Relaxed structures from a DFT study of the aqueous half-reaction [VOF(OH)2] + H2O + e⁻ ⇌ [VOF(OH)2(H2O)]⁻

They can include metastable forms and fragments. Learned potentials proposed many of the starting structures.

A dissolved species (1 F, 4 H, 4 O and 1 V atoms, charge -1, doublet), relaxed in B3LYP-D4 in a continuum of water:
10
pbc="F F F"
V -0.076 0.508 0.07
F 0.992 1.968 0.641
O -1.518 1.207 -0.208
O 0.149 -0.291 1.777
O -0.631 -1.503 -0.452
O 1.05 0.304 -1.443
H -0.93 -1.627 -1.368
H 1.687 1.03 -1.526
H -1.319 -1.898 0.108
H 0.595 0.301 2.401

A dissolved species (1 F, 2 H, 3 O and 1 V atoms, charge -1, doublet), relaxed in B3LYP-D4 in a continuum of water:
7
pbc="F F F"
V -0.065 0.484 -0.31
F -1.687 1.273 0.123
O 1.108 0.495 1.1
O 0.516 0.974 -1.753
O -0.733 -1.253 -0.474
H 0.92 -0.029 1.896
H -0.06 -1.944 -0.582

A dissolved species (1 F, 4 H, 4 O and 1 V atoms, charge -1, doublet), relaxed in B3LYP-D4 in a continuum of water:
10
pbc="F F F"
V -0.219 0.559 0.03
F 0.806 1.974 0.767
O -1.605 1.297 -0.39
O -0.215 -0.303 1.722
O -0.776 -1.409 -0.631
O 1.077 0.367 -1.346
H -0.755 -2.066 0.085
H 1.733 1.08 -1.332
H -0.194 -1.757 -1.327
H 0.149 0.259 2.422

A dissolved species (1 F, 4 H, 4 O and 1 V atoms, charge -1, doublet), relaxed in B3LYP-D4 in a continuum of water:
10
pbc="F F F"
V -0.343 0.113 0.329
F 1.161 0.365 1.448
O -1.626 -0.484 1.125
O -0.581 0.076 -1.554
O -0.585 2.006 0.273
O 0.697 -1.73 -0.083
H -0.891 0.921 -1.912
H -0.236 2.429 1.072
H 0.829 -1.92 -1.027
H 1.575 -1.778 0.329

A dissolved species (1 F, 4 H, 4 O and 1 V atoms, charge -1, doublet), relaxed in B3LYP-D4 in a continuum of water:
10
pbc="F F F"
V -0.032 0.829 0.081
F 0.816 2.408 0.701
O -1.496 1.383 -0.36
O 0.146 0.122 1.832
O -0.53 -1.205 -0.552
O 1.313 0.692 -1.249
H -1.326 -1.566 -0.128
H 1.176 -0.032 -1.879
H 0.164 -1.866 -0.392
H -0.231 -0.764 1.945

A dissolved species (1 F, 2 H, 3 O and 1 V atoms, charge -1, doublet), relaxed in B3LYP-D4 in a continuum of water:
7
pbc="F F F"
V 0.1 0.495 0.245
F -0.222 1.838 -0.994
O 1.545 -0.533 -0.215
O -1.459 -0.466 -0.132
O 0.047 1.053 1.776
H 1.533 -1.076 -1.02
H -1.545 -1.311 0.339

A dissolved species (1 F, 2 H, 3 O and 1 V atoms, charge -1, doublet), relaxed in B3LYP-D4 in a continuum of water:
7
pbc="F F F"
V 0.184 0.382 -0.031
F -0.681 2.02 -0.161
O -0.736 -0.42 -1.45
O -0.35 -0.465 1.512
O 1.758 0.531 -0.42
H -0.496 -1.344 -1.621
H 0.32 -0.704 2.172

A dissolved species with 12 outer waters (1 F, 28 H, 16 O and 1 V atoms, charge -1, doublet), relaxed in B3LYP-D4 in a continuum of water:
46
pbc="F F F"
V 0.003 1.346 0.906
F 1.242 2.121 2.189
O -0.84 2.658 0.469
O -0.727 0.31 2.337
O -1.051 -0.005 -0.278
O 1.51 0.921 -0.181
H -1.163 -0.888 0.157
H 2.352 1.3 0.138
H -0.78 -0.187 -1.213
H -0.371 0.521 3.221
O -3.62 2.522 0.416
H -3.874 2.191 -0.459
H -2.64 2.611 0.375
O 3.717 2.285 1.187
H 2.895 2.308 1.726
H 4.298 1.659 1.645
O 3.261 -0.091 -3.488
H 2.673 0.67 -3.274
H 3.011 -0.745 -2.806
O -3.464 0.508 2.372
H -2.475 0.445 2.401
H -3.631 1.185 1.679
O 1.901 -1.475 -1.37
H 1.629 -2.196 -0.754
H 1.79 -0.63 -0.857
O 0.977 -3.428 0.37
H 0.704 -4.235 -0.092
H 0.143 -3.048 0.737
O -1.222 -2.141 1.387
H -1.01 -1.348 1.946
H -2.195 -2.27 1.482
O 1.181 -0.851 -5.288
H 0.531 -0.83 -4.558
H 2.018 -0.635 -4.822
O 0.659 1.384 4.694
H 1.345 0.787 5.027
H 1.026 1.75 3.858
O -0.306 -0.84 -2.782
H 0.516 -1.205 -2.351
H -0.894 -1.6 -2.908
O -3.974 -2.07 1.677
H -4.416 -2.102 0.815
H -3.887 -1.102 1.887
O 1.268 1.755 -2.748
H 1.335 1.499 -1.79
H 0.555 1.186 -3.081

A dissolved species with 12 outer waters (1 F, 28 H, 16 O and 1 V atoms, charge -1, doublet), relaxed in B3LYP-D4 in a continuum of water:
46
pbc="F F F"
V 0.692 0.267 -0.244
F 1.741 1.736 0.309
O -0.799 0.758 0.281
O 1.737 -0.839 0.855
O -0.093 -1.549 -1.017
O 1.132 0.633 -2.034
H -0.663 -2.028 -0.364
H 1.536 1.517 -2.18
H 0.592 -2.203 -1.324
H 2.262 -0.371 1.537
O 0.841 -3.008 2.114
H 1.197 -2.235 1.59
H -0.081 -3.087 1.792
O 2.99 0.145 3.229
H 2.711 1.046 3.451
H 2.373 -0.443 3.73
O -1.47 3.412 0.187
H -2.249 3.443 -0.388
H -1.229 2.454 0.228
O 2.617 -1.062 -3.457
H 2.041 -0.412 -2.957
H 2.257 -1.081 -4.356
O -2.896 0.583 -1.525
H -2.73 -0.182 -2.098
H -2.108 0.627 -0.934
O 2.161 3.206 -2.584
H 1.928 3.439 -3.496
H 1.6 3.795 -2.02
O -1.657 -2.76 0.868
H -2.101 -1.985 1.311
H -2.365 -3.364 0.599
O 1.852 -3.17 -1.934
H 1.526 -3.899 -2.483
H 2.192 -2.492 -2.575
O -2.585 -0.482 1.968
H -3.438 -0.279 1.52
H -1.921 0.029 1.448
O 0.652 4.77 -0.909
H 0.289 5.57 -1.318
H -0.131 4.291 -0.538
O -4.812 0.064 0.375
H -4.197 0.276 -0.371
H -5.27 0.896 0.569
O 1.221 -1.62 4.425
H 1.627 -2.207 5.08
H 1.024 -2.199 3.643

A dissolved species with 12 outer waters (1 F, 30 H, 17 O and 1 V atoms, charge -1, doublet), relaxed in B3LYP-D4 in a continuum of water:
49
pbc="F F F"
V -0.831 0.068 -1.536
F -1.317 -1.758 -1.239
O -1.719 0.621 -2.758
O 0.437 1.459 -1.047
O 0.835 -0.766 -2.441
O -1.759 0.504 0.087
O 2.875 -1.316 1.005
H 0.171 1.965 -0.264
H 1.706 -0.412 -2.146
H 0.935 -1.759 -2.514
H -2.359 -0.192 0.43
H 2.148 -1.038 1.618
H 2.91 -0.635 0.296
O -1.109 4.655 -0.638
H -1.843 4.005 -0.508
H -0.634 4.341 -1.44
O -0.638 1.545 2.314
H -0.188 2.368 2.016
H -1.064 1.181 1.492
O 2.192 -3.671 -0.055
H 2.487 -2.803 0.346
H 2.834 -4.338 0.228
O 1.315 -3.375 -2.623
H 1.677 -3.56 -1.721
H 0.508 -3.909 -2.682
O -3.389 -1.381 1.459
H -3.88 -0.865 2.116
H -2.652 -1.8 1.964
O -3.104 2.795 -0.199
H -3.516 2.978 0.658
H -2.625 1.925 -0.074
O 0.568 3.884 1.379
H -0.012 4.201 0.637
H 1.423 3.695 0.963
O -0.559 -3.791 0.31
H 0.421 -3.826 0.23
H -0.83 -3.063 -0.296
O 2.855 0.5 -1.101
H 3.537 1.105 -1.426
H 2.01 1.035 -0.999
O 0.902 -0.678 2.793
H 0.417 0.17 2.633
H 0.199 -1.366 2.767
O -1.16 -2.556 2.603
H -0.913 -3.094 1.798
H -1.278 -3.194 3.323
O 0.343 3.525 -2.761
H 1.23 3.909 -2.808
H 0.442 2.714 -2.189

A dissolved species with 12 outer waters (1 F, 30 H, 17 O and 1 V atoms, charge -1, doublet), relaxed in B3LYP-D4 in a continuum of water:
49
pbc="F F F"
V 0.502 0.127 0.304
F -0.719 -1.188 1.022
O -0.364 0.622 -1.002
O 2.147 1.2 0.038
O 1.431 -1.441 -0.823
O -0.026 1.324 1.681
O 1.914 -0.864 1.84
H 1.946 2.045 -0.39
H 2.405 -1.319 -0.918
H 1.253 -2.391 -0.616
H -0.94 1.15 1.983
H 1.677 -1.793 2.078
H 1.896 -0.343 2.67
O 0.183 3.106 -2.203
H -0.633 3.585 -1.943
H 0.053 2.213 -1.819
O -1.828 -2.97 -0.577
H -1.848 -2.457 -1.414
H -1.506 -2.301 0.077
O 1.286 -3.494 2.345
H 2.058 -4.012 2.619
H 1.082 -3.799 1.43
O -4.232 0.094 -2.253
H -4.524 0.58 -3.039
H -3.39 -0.346 -2.522
O 1.705 1.205 3.743
H 2.505 1.57 3.303
H 0.998 1.335 3.054
O -2.895 1.134 2.24
H -3.158 0.21 2.362
H -2.989 1.297 1.27
O -1.762 -1.059 -2.645
H -1.186 -0.442 -2.131
H -1.339 -1.158 -3.511
O -2.265 4.236 -1.32
H -2.852 4.481 -2.052
H -2.585 3.349 -1.02
O 0.646 -3.999 -0.285
H 0.889 -4.749 -0.848
H -0.306 -3.786 -0.482
O -2.859 1.695 -0.457
H -3.447 1.186 -1.066
H -1.963 1.324 -0.633
O 3.761 2.041 2.014
H 4.52 1.439 2.028
H 3.178 1.701 1.276
O 3.97 -0.441 -0.94
H 3.377 0.304 -0.628
H 4.236 -0.201 -1.841
